| compound | space group | method | remark | ΔH<sub>f</sub> [eV/atom] | experimental value |
|---|---|---|---|---|---|
| SnZn<sub>5</sub>S<sub>3</sub>Se<sub>3</sub> | P3m1, No. 156 | DFT (PBE) | - | -0.6 | - |
| SnPbGa2P2As2 | Cm | r2SCAN meta-GGA | - | -0.1 | - |
| SrGa<sub>2</sub>TiO<sub>6</sub> (strontium gallium titanium oxide) | R32, No. 155 | r2SCAN meta-GGA | - | -2.5 | - |
| 19H-silicon carbide | - | r2SCAN meta-GGA | doubtful: it includes the strain energy of another functional's geometry | -0.4 | SiC (phase not stated): formation enthalpy -67 kJ/mol, or -0.347 eV/atom (298 K) |
| bixbyite lanthanum oxide | - | r2SCAN meta-GGA | - | -3.7 | La2O3 (A-type (hexagonal), P-3m1): formation enthalpy -1793 kJ/mol (298.15 K, combustion calorimetry) |
| InSe (indium monoselenide) | P6<sub>3</sub>mc, No. 186 | DFT-LDA | doubtful: it includes the strain energy of another functional's geometry | -0.3 | InSe (phase not stated): formation enthalpy -118 kJ/mol (298.15 K) |
| Si<sub>5</sub>GeN<sub>8</sub> | Pm, No. 6 | DFT-LDA | doubtful: it includes the strain energy of another functional's geometry | -1.3 | - |
| TaSnSe<sub>4</sub> (tantalum tin selenide) | P-6m2, No. 187 | rev-vdW-DF2 | - | -0.4 | - |